First-principles data

Crystal & System & Theory & Remark & Result \\
\hline
clean NiSi(010) surface (indexed in Pnma with b as the shortest axis) & C atom (in C3H9Si; bonded to 3 H and Si; one of 3 alike) of reacted SiMe3F (split into C3H9Si (on Si) and F (on Si)), 0.89 nm⁻² coverage & RPBE ΔSCF on r2SCAN+rVV10 geometries & not checked against measurements; the thin slab distorts; the surface is metastable, as it has a lower form; other products may be lower & core-level C 1s binding-energy shift (relative to C bonded to 3 H and Si in gaseous SiMe3F, after adding the adsorbate-free surface's work function) -1.87 eV \\
Mo(110) with one threefold-site O atom per two top-layer Mo atoms (2×1 periodicity) & C atom (in C2H6N; bonded to 3 H and N; one of 2 alike) of the adsorbed product of the step SiMe3(NMe2) → SiMe3* + NMe2*, 0.89 nm⁻² coverage & r2SCAN ΔSCF on r2SCAN+rVV10 geometries & not checked against measurements; the product may have lower forms & core-level C 1s binding-energy shift (relative to C bonded to 3 H and N in gaseous SiMe3(NMe2), after adding the adsorbate-free surface's work function) -0.91 eV; initial-state part of the C 1s shift (relative to C bonded to 3 H and N in gaseous SiMe3(NMe2), after adding the adsorbate-free surface's work function) 1.44 eV; final-state (screening) part of the C 1s shift (relative to C bonded to 3 H and N in gaseous SiMe3(NMe2), after adding the adsorbate-free surface's work function) -2.35 eV \\
clean Ru(0001) & C atom (bonded to 3 H and Si; one of 3 alike) of intact adsorbed trimethyl(pyrrolidino)silane, 0.99 nm⁻² coverage & r2SCAN ΔSCF on r2SCAN+rVV10 geometries & not checked against measurements; the hole is probably overscreened in this small cell; a charge-transfer final state, so the main line may lie higher & core-level C 1s binding-energy shift (relative to C bonded to 3 H and Si in gaseous SiMe3(NC4H8), after adding the adsorbate-free surface's work function) 0.60 eV; final-state (screening) part of the C 1s shift (relative to C bonded to 3 H and Si in gaseous SiMe3(NC4H8), after adding the adsorbate-free surface's work function) -1.33 eV \\
hydroxylated ($\bar{1}$11) face of monoclinic-phase HfO$_{2}$ bearing 2.3 terminal and 2.3 bridging OH groups per square nanometer & C atom (in C4H13HfN2; bonded to 3 H and N; one of 4 alike) of the adsorbed product of the step O-Hf(NMe2)3* → O-HfH(NMe2)2* + MeN=CH2 (earlier: Hf(NMe2)4 binds at O-H and loses NMe2 as HNMe2), 0.76 nm⁻² coverage & HSE06 ΔSCF on r2SCAN+rVV10 geometries & not checked against measurements; the product may have lower forms & core-level C 1s binding-energy shift (relative to C bonded to 3 H and N in gaseous Hf(NMe2)4) -0.32 eV \\
structurally distorted (100)-oriented cubic TaN with a bare surface & C atom (in C4F2; bonded to 2 C, and to Ta of the surface) of reacted hexafluorobutadiene (split into C4F2 (on N and Ta) and 4 × F (on Ta)), 0.65 nm⁻² coverage & PBEsol ΔSCF on r2SCAN+rVV10 geometries & not checked against measurements; the thin slab distorts; the surface is metastable, as it has a lower form; the slab is probably too thin, so it may be 0.4 eV off; other products may be lower & core-level C 1s binding-energy shift (relative to C bonded to 2 C and F in gaseous C4F6, after adding the adsorbate-free surface's work function) -7.31 eV \\
α-cristobalite SiO$_{2}$(101) surface with 4.9 single silanol groups per nm² & C atom (in C3H7O2Si; bonded to H and 2 O) of the adsorbed product of the step O-SiMe2(NMe2)* + HCOOH → O-SiMe2(O2CH)* + HNMe2 (earlier: SiMe2(NMe2)2 binds at O-H and loses NMe2 as HNMe2), 0.61 nm⁻² coverage & r2SCAN ΔSCF on r2SCAN+rVV10 geometries & not checked against measurements; the product may have lower forms; less sure, as electrons probably drifted into a level that the hole pulls down & core-level C 1s binding-energy shift (relative to C bonded to H and 2 O in gaseous HCOOH) -0.19 eV; final-state (screening) part of the C 1s shift (relative to C bonded to H and 2 O in gaseous HCOOH) -1.40 eV \\
p(2×2) asymmetric-dimer reconstruction of clean Si(100) & C atom (in C6H15O3Si; bonded to 3 H and C; one of 3 alike) of reacted Si(OEt)4 (split into C6H15O3Si (on Si) and C2H5O (on Si)), 0.85 nm⁻² coverage & HSE06 ΔSCF on r2SCAN+rVV10 geometries & not checked against measurements; other products may be lower & core-level C 1s binding-energy shift (relative to C bonded to 3 H and C in gaseous Si(OEt)4) -0.26 eV \\
bare NiAl(110) & C atom (bonded to 3 H and N; C-N 1.48 Å; one of 5 alike) of intact adsorbed Al(NMe2)3, coverage 1.08 per nm² & r2SCAN ΔSCF on r2SCAN+rVV10 geometries & not checked against measurements & core-level C 1s binding-energy shift (relative to C bonded to 3 H and N in gaseous Al(NMe2)3, after adding the adsorbate-free surface's work function) -0.84 eV; initial-state part of the C 1s shift (relative to C bonded to 3 H and N in gaseous Al(NMe2)3, after adding the adsorbate-free surface's work function) 1.17 eV; final-state (screening) part of the C 1s shift (relative to C bonded to 3 H and N in gaseous Al(NMe2)3, after adding the adsorbate-free surface's work function) -2.01 eV \\
NH$_{2}$- and NH-covered beta-phase Si$_{3}$N$_{4}$(0001) (6.0 and 6.0 per nm², respectively) & C atom (in C9H24HfN3; bonded to 2 H, N and C; one of 3 alike) of the adsorbed product of the step N-H* + Hf(NEtMe)4 → N-Hf(NEtMe)3* + HNEtMe, 0.67 nm⁻² coverage & PBEsol ΔSCF on r2SCAN+rVV10 geometries & not checked against measurements; the product may have lower forms & core-level C 1s binding-energy shift (relative to C bonded to 2 H, N and C in gaseous Hf(NEtMe)4) -1.38 eV \\
bare α-Al2O3(0001) & C atom (bonded to 2 C and N) of intact adsorbed aniline, coverage 0.73 per nm² & r2SCAN ΔSCF on r2SCAN+rVV10 geometries & not checked against measurements & core-level C 1s binding-energy shift (relative to C bonded to N and 2 C in gaseous aniline) 0.62 eV; initial-state part of the C 1s shift (relative to C bonded to N and 2 C in gaseous aniline) 1.74 eV; final-state (screening) part of the C 1s shift (relative to C bonded to N and 2 C in gaseous aniline) -1.12 eV \\
clean Ir(111) & C atom (in C14H17Ru; bonded to C and Ru, and to 3 Ir of the surface) of reacted Ru(EtCp)2 (split into C14H17Ru (on Ir) and H (on Ir)), 0.98 nm⁻² coverage & RPBE ΔSCF on r2SCAN+rVV10 geometries & not checked against measurements; other products may be lower & core-level C 1s binding-energy shift (relative to C bonded to H, 2 C and Ru in gaseous Ru(EtCp)2, 1.43, 1.43 and 2.18 Å from its heavy neighbours, after adding the adsorbate-free surface's work function) -0.20 eV \\
hydroxylated monoclinic ZrO2(-111), with 4.5 bridging OH per nm² & C atom (in C4H10O3P; bonded to 3 H and C) of reacted BuPO3H2 (split into C4H10O3P (on Zr) and H (on O)), coverage 0.75 per nm² & PBEsol ΔSCF on r2SCAN+rVV10 geometries & not checked against measurements; other products may be lower & core-level C 1s binding-energy shift (relative to C bonded to 3 H and C in gaseous BuPO3H2) -0.96 eV \\
amorphous InGaZnO4 with 6.9 OH per nm² & C atom (in C6H15O3Si; bonded to 2 H, O and C; C-O 1.44 Å, C-C 1.51 Å; one of 2 alike) of the adsorbed product of the step O-H* + Si(OEt)4 → O-Si(OEt)3* + EtOH, coverage 0.86 per nm² & PBEsol ΔSCF on r2SCAN+rVV10 geometries & not checked against measurements; one small patch, and a learned potential made the glass; the surface is metastable, as it has a lower form; the product may have lower forms & core-level C 1s binding-energy shift (relative to C bonded to 2 H, O and C in gaseous Si(OEt)4) -0.55 eV \\
bare C54-TiSi2(001) & C atom (bonded to 3 H and C; 2.9 Å above the adsorbate-free surface's top heavy atom) of intact adsorbed acetone, coverage 0.64 per nm² & PBEsol ΔSCF on r2SCAN+rVV10 geometries & not checked against measurements; the thin slab distorts; the surface is metastable, as it has a lower form & core-level C 1s binding-energy shift (relative to C bonded to 3 H and C in gaseous acetone, after adding the adsorbate-free surface's work function) -2.27 eV \\
polar-face SiO$_{2}$/4H-SiC interface model 4 & C atom (bonded to 3 Si at 1.79 to 1.80 Å; 2.0 Å from the defect's centre; 5.9 Å into the 4H-SiC from the interface at the C face (000-1) of 4H-SiC) at a Si vacancy (charge -2; spin moment 2 μB; 3.9 Å into the 4H-SiC from the interface at the C face (000-1) of 4H-SiC) in a stack & HSE06 ΔSCF & atoms' shifts narrowly missed their lab check; one small model of the interface; the mean of any spin-split line & core-level C 1s binding-energy shift (relative to the mean line inside the 4H-SiC without the defect) -2.53 eV \\
4H-SiC & V$_{\mathrm{Si}}$–P$_{\mathrm{Si}}$ complex, 4H polytype, charge -3, on the Si site with 4 C at 1.88 to 1.89 Å and the Si site with 4 C at 1.89 to 1.90 Å, atom: C with 3 Si at 1.77 Å, 2.1 Å from the defect & HSE06 ΔSCF on r2SCAN geometries & such values missed their lab check & core-level C 1s binding-energy shift (relative to the same site in the perfect crystal) -3.09 eV; core-level C 1s binding-energy shift (relative to the mean over C's sites in the perfect crystal) -3.12 eV \\